| Crystal | Symmetry | Case | Method | Remark | Calculated energy band gap [eV] |
|---|---|---|---|---|---|
| As3 B1 Ga4 Sb2 (11-20) | #160 | 6.0 Å slab | vdW-DF3-opt2 | doubtful: the gap is so narrow that the bands may be crossed or inverted | 0.12 |